Computed values

## BaPd [Cmcm, #63], structure optimized with r2SCAN, axes chosen so that b > c > a
DFT (PBEsol) results
specific Sharvin conductance, (001) plane: 0.127 ×10¹⁵ S/m²
specific Sharvin conductance, (100) plane: 0.0712 ×10¹⁵ S/m²
specific Sharvin conductance, (010) plane: 0.0747 ×10¹⁵ S/m²
specific Sharvin conductance, (110) plane: 0.0732 ×10¹⁵ S/m²
specific Sharvin conductance, (101) plane: 0.110 ×10¹⁵ S/m²
specific Sharvin conductance, (011) plane: 0.125 ×10¹⁵ S/m²

## B31 nickel monosilicide, structure optimized with r2SCAN, axes chosen so that c > a > b
r2SCAN meta-GGA results
specific Sharvin conductance, (001) plane: 0.510 ×10¹⁵ S/m²
specific Sharvin conductance, (100) plane: 0.641 ×10¹⁵ S/m²
specific Sharvin conductance, (010) plane: 0.564 ×10¹⁵ S/m²
specific Sharvin conductance, (110) plane: 0.605 ×10¹⁵ S/m²
specific Sharvin conductance, (101) plane: 0.624 ×10¹⁵ S/m²
specific Sharvin conductance, (011) plane: 0.563 ×10¹⁵ S/m²

## SrSn [Cmcm], r2SCAN structure, axes c < a < b
r2SCAN meta-GGA results
specific Sharvin conductance, (001) plane: 0.233 ×10¹⁵ S/m²
specific Sharvin conductance, (100) plane: 0.176 ×10¹⁵ S/m²
specific Sharvin conductance, (010) plane: 0.115 ×10¹⁵ S/m²
specific Sharvin conductance, (110) plane: 0.176 ×10¹⁵ S/m²
specific Sharvin conductance, (101) plane: 0.216 ×10¹⁵ S/m²
specific Sharvin conductance, (011) plane: 0.222 ×10¹⁵ S/m²

## AsSb$_3$Zr$_5$ [P6$_3$/mcm, #193], after r2SCAN structural relaxation
r2SCAN meta-GGA results
specific Sharvin conductance, (0001) plane: 0.498 ×10¹⁵ S/m²
specific Sharvin conductance, (10-10) plane: 0.364 ×10¹⁵ S/m²
specific Sharvin conductance, (11-20) plane: 0.368 ×10¹⁵ S/m²
specific Sharvin conductance, (10-11) plane: 0.462 ×10¹⁵ S/m²

## LaRh3Si2 [P6/mmm]
LAK results
remark: not checked against measurements; the lattice has imaginary phonons at 295 K in one or more functionals
specific Sharvin conductance, (0001) plane: 0.660 ×10¹⁵ S/m²
specific Sharvin conductance, (10-10) plane: 0.236 ×10¹⁵ S/m²
specific Sharvin conductance, (11-20) plane: 0.236 ×10¹⁵ S/m²
specific Sharvin conductance, (10-11) plane: 0.559 ×10¹⁵ S/m²
direction-averaged specific Sharvin conductance: 0.415 ×10¹⁵ S/m²

## Mo$_3$NPd$_2$ [P4$_1$32, #213], after r2SCAN structural relaxation
DFT (PBEsol) results
specific Sharvin conductance, (001) plane: 0.154 ×10¹⁵ S/m²
specific Sharvin conductance, (110) plane: 0.142 ×10¹⁵ S/m²
specific Sharvin conductance, (111) plane: 0.147 ×10¹⁵ S/m²

## AuCaIn [Pnma, #62], structure optimized with r2SCAN, axes chosen so that c > a > b
LAK results
specific Sharvin conductance, (001) plane: 0.343 ×10¹⁵ S/m²
specific Sharvin conductance, (100) plane: 0.253 ×10¹⁵ S/m²
specific Sharvin conductance, (010) plane: 0.383 ×10¹⁵ S/m²
specific Sharvin conductance, (110) plane: 0.356 ×10¹⁵ S/m²
specific Sharvin conductance, (101) plane: 0.313 ×10¹⁵ S/m²
specific Sharvin conductance, (011) plane: 0.385 ×10¹⁵ S/m²

## cubic Laves phase NaPt$_2$, after r2SCAN structural relaxation
r2SCAN meta-GGA results
specific Sharvin conductance, (001) plane: 0.576 ×10¹⁵ S/m²
specific Sharvin conductance, (110) plane: 0.573 ×10¹⁵ S/m²
specific Sharvin conductance, (111) plane: 0.527 ×10¹⁵ S/m²

## NbNiSi [Pnma], r2SCAN structure, axes b < a < c
LAK results
specific Sharvin conductance, (111) plane: 0.386 ×10¹⁵ S/m²

## TaRuB [Pmma], r2SCAN structure, axes b < c < a
r²SCAN + SOC results
specific Sharvin conductance, (111) plane: 0.771 ×10¹⁵ S/m²

## AuAl [P21/m]
TASK results
remark: not checked against measurements
specific Sharvin conductance, (111) plane: 0.542 ×10¹⁵ S/m²
direction-averaged specific Sharvin conductance: 0.548 ×10¹⁵ S/m²

## MnP-type zirconium monotelluride [Pnma, #62], structure optimized with r2SCAN, axes chosen so that a > c > b
LAK results
specific Sharvin conductance, (001) plane: 0.140 ×10¹⁵ S/m²
specific Sharvin conductance, (100) plane: 0.180 ×10¹⁵ S/m²
specific Sharvin conductance, (010) plane: 0.197 ×10¹⁵ S/m²
specific Sharvin conductance, (110) plane: 0.198 ×10¹⁵ S/m²
specific Sharvin conductance, (101) plane: 0.157 ×10¹⁵ S/m²
specific Sharvin conductance, (011) plane: 0.188 ×10¹⁵ S/m²

## copper disulfide [Pnnm, #58]
LAK results
remark: not checked against measurements
specific Sharvin conductance, (111) plane: 0.613 ×10¹⁵ S/m²
direction-averaged specific Sharvin conductance: 0.612 ×10¹⁵ S/m²

## La$_2$Ni$_2$Zn [Immm, #71], r²SCAN geometry, a < b < c setting
r²SCAN + SOC results
specific Sharvin conductance, (111) plane: 0.492 ×10¹⁵ S/m²

## TaNi3 [Pmmn], r2SCAN structure, axes a < c < b
r2SCAN meta-GGA results
specific Sharvin conductance, (001) plane: 0.339 ×10¹⁵ S/m²
specific Sharvin conductance, (100) plane: 0.607 ×10¹⁵ S/m²
specific Sharvin conductance, (010) plane: 0.684 ×10¹⁵ S/m²
specific Sharvin conductance, (110) plane: 0.600 ×10¹⁵ S/m²
specific Sharvin conductance, (101) plane: 0.532 ×10¹⁵ S/m²
specific Sharvin conductance, (011) plane: 0.538 ×10¹⁵ S/m²

## Sn$_2$YZn [P4/nmm, #129], after r2SCAN structural relaxation
DFT (PBEsol) results
specific Sharvin conductance, (001) plane: 0.372 ×10¹⁵ S/m²
specific Sharvin conductance, (100) plane: 0.570 ×10¹⁵ S/m²
specific Sharvin conductance, (110) plane: 0.522 ×10¹⁵ S/m²
specific Sharvin conductance, (101) plane: 0.547 ×10¹⁵ S/m²
specific Sharvin conductance, (111) plane: 0.513 ×10¹⁵ S/m²

## MgPPd$_5$ [P4/mmm, #123], after r2SCAN structural relaxation
r2SCAN meta-GGA results
specific Sharvin conductance, (001) plane: 0.452 ×10¹⁵ S/m²
specific Sharvin conductance, (100) plane: 0.337 ×10¹⁵ S/m²
specific Sharvin conductance, (110) plane: 0.360 ×10¹⁵ S/m²
specific Sharvin conductance, (101) plane: 0.405 ×10¹⁵ S/m²
specific Sharvin conductance, (111) plane: 0.402 ×10¹⁵ S/m²

## D019 Cd$_3$Mg, after r2SCAN structural relaxation
DFT (PBEsol) results
specific Sharvin conductance, (0001) plane: 0.639 ×10¹⁵ S/m²
specific Sharvin conductance, (10-10) plane: 0.622 ×10¹⁵ S/m²
specific Sharvin conductance, (11-20) plane: 0.634 ×10¹⁵ S/m²
specific Sharvin conductance, (10-11) plane: 0.652 ×10¹⁵ S/m²

## Tl-1212 CaCu$_2$O$_7$Sr$_2$Tl, after r2SCAN structural relaxation
HSE06 hybrid DFT results
specific Sharvin conductance, (001) plane: 0.0121 ×10¹⁵ S/m²
specific Sharvin conductance, (100) plane: 0.259 ×10¹⁵ S/m²
specific Sharvin conductance, (110) plane: 0.243 ×10¹⁵ S/m²
specific Sharvin conductance, (101) plane: 0.247 ×10¹⁵ S/m²
specific Sharvin conductance, (111) plane: 0.237 ×10¹⁵ S/m²

## B2 AuMg, after r2SCAN structural relaxation
DFT (PBEsol) results
specific Sharvin conductance, (001) plane: 0.824 ×10¹⁵ S/m²
specific Sharvin conductance, (110) plane: 0.854 ×10¹⁵ S/m²
specific Sharvin conductance, (111) plane: 0.899 ×10¹⁵ S/m²

## tungsten digermanide [Pnma, #62], structure optimized with r2SCAN, axes chosen so that c > a > b
LAK results
specific Sharvin conductance, (111) plane: 0.100 ×10¹⁵ S/m²

## δ-Ga$_3$Ni$_5$, with lattice parameters ordered a < b
r²SCAN + SOC results
remark: not checked against measurements
specific Sharvin conductance, (111) plane: 0.580 ×10¹⁵ S/m²
direction-averaged specific Sharvin conductance: 0.575 ×10¹⁵ S/m²

## cubic Laves phase HfW$_2$, after r2SCAN structural relaxation
r2SCAN meta-GGA results
specific Sharvin conductance, (001) plane: 0.457 ×10¹⁵ S/m²
specific Sharvin conductance, (110) plane: 0.467 ×10¹⁵ S/m²
specific Sharvin conductance, (111) plane: 0.465 ×10¹⁵ S/m²

## Li7Sn2 [Cmmm], r2SCAN structure, axes c < a < b
r²SCAN + SOC results
specific Sharvin conductance, (111) plane: 0.197 ×10¹⁵ S/m²